Within G0W0 from r2SCAN, wurtzite beryllium oxide (start: r²SCAN, carriers: holes) is found to have a minimum directional hole effective mass (G₀W₀) of 0.82 m_e, a G0W0 hole effective mass along the heaviest direction of 2.79 m_e, an assured DOS mass m_d* for holes from G₀W₀ of 1.86 m_e, a hole Fermi-surface complexity factor from one-shot GW of 1.3 and an assured G₀W₀ valence-band complexity factor of 1.3.